* hexagonal VS2 (P6_3mc, hexagonal): r2SCAN+rVV10 (remark: not the ground state; doubtful) V/N 17.3 A^3/atom
* Rb4KH5 (R-3m), -1% biaxial strain in the (0001) plane: r²SCAN lattice parameter a 4.152 angstrom, length of lattice vector c 51.81 angstrom, calculated density 2.486 g cm⁻³, average nearest-neighbor distance 2.945 angstrom, minimum first-shell distance around K 2.879 angstrom, largest K–ligand distance in the first coordination shell 2.879 angstrom